compound & symmetry & system & method & distance from the Co atom to its nearest neighbour, N (charge +1) [Å] & displacement of the Co atom from the lattice site (charge +1) [Å] & distance from the Co atom to its nearest neighbour, N (charge 0) [Å] & displacement of the Co atom from the lattice site (charge 0) [Å] & distance from the Co atom to its nearest neighbour, N (charge -1) [Å] & displacement of the Co atom from the lattice site (charge -1) [Å] \\
\hline
Al$_{7}$BN$_{8}$ & No. 8 & cobalt atom occupying a boron lattice site, ordered alloy & HSE & 1.89 & 0.07 & 1.94 & 0.09 & 2.03 & 0.08 \\